Calculated properties

Compound, Symmetry, Case, Method, Result
hP12-WB2, P6_3/mmc, "Ga_{W} center, 1 in 16", HSE12s, electronic density of states near the Fermi level (within about 0.4 eV) 0.227 states/eV per atom
orthorhombic Ni5PtMn2, Pbam, -, optPBE-vdW, electronic density of states near the Fermi level (within about 0.4 eV) 1.076 states/eV per atom; spin polarisation in the vicinity of the Fermi level 17.01 %; largest local magnetic moment (spin contribution) 3.164 Bohr magnetons
orthorhombic VCl2I, Amm2, -, DFT-r2SCAN, electronic density of states near the Fermi level (within about 0.4 eV) 0.358 states/eV per atom; spin polarisation in the vicinity of the Fermi level 98.15 %; largest local magnetic moment (spin contribution) 1.876 Bohr magnetons
rock-salt InAs, Fm-3m, -, SCAN, electronic density of states near the Fermi level (within about 0.4 eV) 0.541 states/eV per atom
monoclinic ZrSc2MgO, P2/m, "Se_{O} center, 1 in 6", DFT-r2SCAN, electronic density of states near the Fermi level (within about 0.4 eV) 0.645 states/eV per atom
monoclinic Sr4PSe2, P2_1/m, "Sb_{P} center, 1 in 4", SOGGA, electronic density of states near the Fermi level (within about 0.4 eV) 0.452 states/eV per atom
orthorhombic Zn5Pd, Amm2, -, r²SCAN+rVV10, electronic density of states near the Fermi level (within about 0.4 eV) 0.244 states/eV per atom
monoclinic Ga3AlMg10Ca2, C2, -, DFT (LDA), electronic density of states near the Fermi level (within about 0.4 eV) 0.358 states/eV per atom
rhombohedral Ti8SiC3, R-3m, -, DFT (LDA), electronic density of states near the Fermi level (within about 0.4 eV) 0.737 states/eV per atom
monoclinic Sn3ZrS5BrTe2, Cm, close pair, r²SCAN+SOC, electronic density of states near the Fermi level (within about 0.4 eV) 0.247 states/eV per atom
Ge3C2, I-4m2, "In substituting for Ge (site 1 of 4), 16.7% In", SOGGA, electronic density of states near the Fermi level (within about 0.4 eV) 0.162 states/eV per atom
tetragonal In2Sc2La2O, I4/mmm, "neutral H_{i} center, 35-atom cell", DFT (LDA), electronic density of states near the Fermi level (within about 0.4 eV) 0.612 states/eV per atom
cubic CuNiCoSi, F-43m, "Ir_{Co} center, 1 in 8", EV93, electronic density of states near the Fermi level (within about 0.4 eV) 0.590 states/eV per atom; spin polarisation in the vicinity of the Fermi level -1.17 %
Ca5MgZn2, Fmmm, "neutral Zn interstitial, 32-atom cell", DFT-HSE06, electronic density of states near the Fermi level (within about 0.4 eV) 0.727 states/eV per atom
orthorhombic Pd3V13, Amm2, "neutral v_{V} center (site 4 of 7), 32-atom cell", optB88-vdW, electronic density of states near the Fermi level (within about 0.4 eV) 1.127 states/eV per atom
Cu5Si2S7, P1, "As substituting for Si, 1 in 4", rMS-RPBEl, electronic density of states near the Fermi level (within about 0.4 eV) 0.389 states/eV per atom